Formula, Symmetry, Theory, Remark, ΔH_f [eV per atom]
Ni2AgS4, Fd-3m, TM, doubtful: it includes the strain energy of another functional's geometry, -0.25
CdZn2SeTe2, P3m1, DFT-r2SCAN, -, -0.59